First-principles data

With r²SCAN, static, by perturbation theory, we obtain for MgSn2F6 (P3m1) a powder-averaged static SHG coefficient of 0.60 pm/V and a max. static d_eff (all polarizations parallel) of 1.08 pm/V.

Calculations on cubic CaPtH₆ (F4̄3m) with r²SCAN, static, by perturbation theory yield a powder-averaged static SHG coefficient of 4.10 pm/V and a max. static d_eff (all polarizations parallel) of 5.60 pm/V.

With r²SCAN, static, by perturbation theory, we obtain for cubic La₃YO₄F₄ (P4̄3m) a powder-averaged static SHG coefficient of 5.72 pm/V and a max. static d_eff (all polarizations parallel) of 7.81 pm/V.

Calculations on orthorhombic niobium dioxychloride (Ama2) with r²SCAN, static, by perturbation theory yield a powder-averaged static SHG coefficient of 12.90 pm/V and a max. static d_eff (all polarizations parallel) of 27.17 pm/V.

With r²SCAN, static, by perturbation theory, we obtain for trigonal NaTlTeO₃ (P3₁) a powder-averaged static SHG coefficient of 9.20 pm/V and a max. static d_eff (all polarizations parallel) of 15.08 pm/V.

With r²SCAN, static, by perturbation theory, we obtain for monoclinic KAlHF₃ (Cm) a powder-averaged static SHG coefficient of 0.53 pm/V and a max. static d_eff (all polarizations parallel) of 0.96 pm/V.

Calculations on CsBH4 (F-43m) with r²SCAN, static, by perturbation theory yield a powder-averaged static SHG coefficient of 0.13 pm/V and a max. static d_eff (all polarizations parallel) of 0.18 pm/V.

Calculations on triclinic Lu(IO₃)(OH)₂ (P1) with r²SCAN, static, by perturbation theory yield a powder-averaged static SHG coefficient of 4.61 pm/V and a max. static d_eff (all polarizations parallel) of 9.05 pm/V.

With r²SCAN, static, by perturbation theory, we obtain for BaCa(CO3)2 (R32) a powder-averaged static SHG coefficient of 1.20 pm/V and a max. static d_eff (all polarizations parallel) of 1.75 pm/V.

With r²SCAN, static, by perturbation theory, we obtain for NaHfReH6 (F-43m) a powder-averaged static SHG coefficient of 64.28 pm/V and a max. static d_eff (all polarizations parallel) of 87.83 pm/V.

Calculations on AgAlH4 (I-4) with r²SCAN, static, by perturbation theory yield a powder-averaged static SHG coefficient of 3.47 pm/V and a max. static d_eff (all polarizations parallel) of 4.74 pm/V.

With r²SCAN, static, by perturbation theory, we obtain for tetragonal Li₂Ge₂NbB₃O₁₂ (I4̄) a powder-averaged static SHG coefficient of 2.64 pm/V and a max. static d_eff (all polarizations parallel) of 3.61 pm/V.

Calculations on KBiTeS (R3m) with r²SCAN, static, by perturbation theory yield a powder-averaged static SHG coefficient of 36.75 pm/V and a max. static d_eff (all polarizations parallel) of 53.66 pm/V.

Calculations on triclinic Nb₂Se₃Cl₄ (P1) with r²SCAN, static, by perturbation theory yield a powder-averaged static SHG coefficient of 8.70 pm/V and a max. static d_eff (all polarizations parallel) of 14.62 pm/V.

With r²SCAN, static, by perturbation theory, we obtain for monoclinic LiBaVO₄ (Cc) a powder-averaged static SHG coefficient of 3.33 pm/V and a max. static d_eff (all polarizations parallel) of 4.88 pm/V.

Calculations on hexagonal calcium chloride hydroxide (P6₃mc) with r²SCAN, static, by perturbation theory yield a powder-averaged static SHG coefficient of 0.49 pm/V and a max. static d_eff (all polarizations parallel) of 1.04 pm/V.

Calculations on Li2Zn2Ga3P5 (I-4m2) with r²SCAN, static, by perturbation theory yield a powder-averaged static SHG coefficient of 56.67 pm/V and a max. static d_eff (all polarizations parallel) of 77.43 pm/V.

Calculations on cubic boron nitride with r²SCAN, static, by perturbation theory yield a powder-averaged static SHG coefficient of 2.09 pm/V and a max. static d_eff (all polarizations parallel) of 2.85 pm/V.

With r²SCAN, static, by perturbation theory, we obtain for rhombohedral ZnTiWO₆ (R3) a powder-averaged static SHG coefficient of 20.97 pm/V and a max. static d_eff (all polarizations parallel) of 30.23 pm/V.

Calculations on ZnCN2 (R3m) with r²SCAN, static, by perturbation theory yield a powder-averaged static SHG coefficient of 2.54 pm/V and a max. static d_eff (all polarizations parallel) of 4.69 pm/V.

With r²SCAN, static, by perturbation theory, we obtain for hexagonal KPbLaF₆ (P6̄) a powder-averaged static SHG coefficient of 0.25 pm/V and a max. static d_eff (all polarizations parallel) of 0.36 pm/V.

Calculations on SrLuOsH7 (P3m1) with r²SCAN, static, by perturbation theory yield a powder-averaged static SHG coefficient of 10.98 pm/V and a max. static d_eff (all polarizations parallel) of 14.67 pm/V.

With r²SCAN, static, by perturbation theory, we obtain for K2Pb2O3 (I213) a powder-averaged static SHG coefficient of 0.66 pm/V and a max. static d_eff (all polarizations parallel) of 0.90 pm/V.

Calculations on tetragonal BaTiO3 (P4mm) with r²SCAN, static, by perturbation theory yield a powder-averaged static SHG coefficient of 12.65 pm/V and a max. static d_eff (all polarizations parallel) of 15.08 pm/V.